Calculated properties

When a germanium-on-silicon substitution complexed with antisite carbon on the silicon sublattice (Ge_Si–C_Si) in 4H-silicon carbide (4H polytype, charge 0, Cs symmetry, local vibrational mode: the 4th highest of 4, mainly a stretch of C-C, in a phonon gap) is calculated with r2SCAN meta-GGA, the proportion of the vibrational mode's kinetic energy localised on the carbon neighbour with the greater share among the 2 at 1.68 Å from the defect's carbon is 0.39, the modal kinetic energy fraction (one C at 1.69 Å from the defect C) is 0.15, the KE(defect C)/KE(mode) is 0.13 and the E_kin(atom)/E_kin(mode) for C at 1.68 Å from the defect C (smaller ratio of 2 such atoms) is 0.06.

We ran r2SCAN meta-GGA on the hydrogen interstitial complexed with antisite zinc on the gallium sublattice (H_i–Zn_Ga) in IGZO (P2/m) (Ga and Zn ordered in rows, charge 0, Cs symmetry, local vibrational mode: the highest of 3, mainly a stretch of O-H) and found that its KE(defect H)/KE(mode) is 0.94 and its fraction of the mode's kinetic energy on one O atom 0.97 Å from the defect H atom is 0.06.

When a phosphorus-on-silicon substitution complexed with a carbon-on-silicon substitution (P_Si–C_Si) in β-silicon nitride (P63/m) (charge 0, C1 symmetry, local vibrational mode: the 4th highest of 4, in a phonon gap) is calculated with r2SCAN meta-GGA (remark: may lie within the host's longitudinal optical band), the fraction of the mode's kinetic energy on a nearby Si atom is 0.24, the fraction of the mode's kinetic energy on one N atom 1.54 Å from the defect P atom is 0.21, the KE(N)/KE(mode) for N at 1.69 Å from defect P (higher ratio of 2 such atoms) is 0.16, the KE(defect P)/KE(mode) is 0.13 and the mode kinetic energy fraction on N at 1.69 Å from the defect P atom (lower value of 2 such neighbors) is 0.04.

When the hydrogen interstitial complexed with an arsenic-on-nitrogen substitution (H_i–As_N) in wurtzite gallium(III) nitride (charge -1, Cs symmetry, local vibrational mode: the 2nd highest of 3) is calculated with r2SCAN meta-GGA, the KE(defect H)/KE(mode) is 0.95 and the angle between the c axis and the displacement of the defect H atom is 89 °.

We ran r2SCAN meta-GGA on a fluorine-on-oxygen substitution complexed with a boron-on-silicon substitution (F_O–B_Si) in quartz (silicon dioxide) (P3221) (charge 0, C1 symmetry, local vibrational mode: the 4th highest of 5, mainly a stretch of Si-F, in a phonon gap) and found that its KE(defect F)/KE(mode) is 0.48, its kinetic energy fraction of the mode localized on a Si neighbor at 1.58 Å from the defect F is 0.44 and its angle between the c axis and the displacement of the defect F atom is 70 °.

We ran r2SCAN meta-GGA on an oxygen self-interstitial (O_i) in sapphire (aluminum oxide) (charge 0, C2 symmetry, local vibrational mode: the only one, mainly a stretch of O-O) and found that its squared amplitude of the normalized mass-weighted eigenvector on one O atom at a distance of 1.46 Å from the defect O is 0.48, its KE(defect O)/KE(mode) is 0.48 and its angle between the c axis and the displacement of the defect O atom is 49 °.

We ran r2SCAN meta-GGA on the carbon interstitial complexed with substitutional antimony (C_i–Sb_Si) in c-silicon (charge -1, Cs symmetry, local vibrational mode: the 3rd highest of 3, mostly of atoms other than the defect's C) and found that its fraction of the mode's kinetic energy on a Si atom 1.79 Å from the defect's C atom (larger fraction of 2 such atoms) is 0.28, its kinetic energy fraction of the mode localized on a Si neighbor at 1.77 Å from the defect C is 0.23 and its lower of the kinetic energy distribution (KED) fractions for the 2 silicon atoms 1.79 Å from the defect's carbon is 0.17.

We ran r2SCAN meta-GGA on a silicon-on-indium substitution complexed with antisite phosphorus on the indium sublattice (Si_In–P_In) in ZB indium(III) phosphide (charge +1, Cs symmetry, local vibrational mode: the 2nd highest of 10 found about its light atoms) (remark: the defect has a further local mode, which wasn't calculated; further local modes may be missing) and found that its KE(defect Si)/KE(mode) is 0.55, its kinetic energy fraction of the mode localized on a P neighbor at 2.29 Å from the defect Si is 0.28, its kinetic energy fraction of the mode localized on a P neighbor at 2.34 Å from the defect Si is 0.06, its kinetic energy fraction of the mode localized on a P neighbor at 2.33 Å from the defect Si is 0.06, its kinetic energy fraction of the mode localized on a P neighbor at 2.21 Å from the defect Si is 0.03 and its vibration angle of the defect's Si atom from a ⟨100⟩ direction is 26 °.

When the hydrogen interstitial (H_i) in B3 aluminum arsenide (charge -1, C2v symmetry, local vibrational mode: the 3rd highest of 4, a bend or wag of H across its bonds to Al and Al) is calculated with r2SCAN meta-GGA (remark: the cell may be too small), the KE(defect H)/KE(mode) is 0.98 and the vibration angle of the defect's H atom from a ⟨110⟩ direction is 0 °.

We ran r2SCAN meta-GGA on a carbon-on-oxygen substitution complexed with a carbon-on-oxygen substitution (C_O–C_O) in beta-gallium(III) oxide (C2/m) (charge -2, at a 3-fold site of O, Ci but nearly C2h symmetry, local vibrational mode: the 3rd highest of 3, shared by the defect's C and C) (remark: may lie within the host's longitudinal optical band) and found that its mode kinetic energy fraction on one of the two defect C atoms is 0.44 and its E_kin(atom)/E_kin(mode) for the other of the two C atoms in the defect is 0.44.

When Sn on Hf's site next to interstitial N in monoclinic HfO2 (P21/c) (charge +1, C1 symmetry, local vibrational mode: the only one) is calculated with r2SCAN meta-GGA, the KE(defect N)/KE(mode) is 0.52, the fraction of the mode's kinetic energy on one O atom 1.45 Å from the defect N atom is 0.34 and the fraction of the mode's kinetic energy on one O atom 1.52 Å from the defect N atom is 0.10.

We ran r2SCAN meta-GGA on the hydrogen interstitial complexed with a sodium-on-zinc substitution (H_i–Na_Zn) in wurtzite zinc(II) oxide (charge 0, Cs symmetry, local vibrational mode: the 3rd highest of 4, a bend or wag of H across its bond to O) and found that its KE(defect H)/KE(mode) is 0.94 and its angle between the c axis and the displacement of the defect H atom is 89 °.

When the hydrogen interstitial complexed with a boron-on-magnesium substitution (H_i–B_Mg) in B1 magnesia (charge 0, C3v symmetry, local vibrational mode: the highest of 4, mainly a stretch of B-H) is calculated with r2SCAN meta-GGA, the KE(defect H)/KE(mode) is 0.92, the KE(defect B)/KE(mode) is 0.07 and the vibration angle of the defect's H atom from a ⟨111⟩ direction is 0 °.

We ran r2SCAN meta-GGA on the hydrogen interstitial complexed with the hydrogen interstitial (H_i–H_i) in hafnon (hafnium orthosilicate) (charge 0, C2 symmetry, local vibrational mode: the highest of 2, mainly a stretch of H-H) and found that its mode kinetic energy fraction on one of the two defect H atoms is 0.50, its E_kin(atom)/E_kin(mode) for the other of the two H atoms in the defect is 0.50 and its polar angle θ of the displacement relative to c (other H of the two in the defect) is 18 °.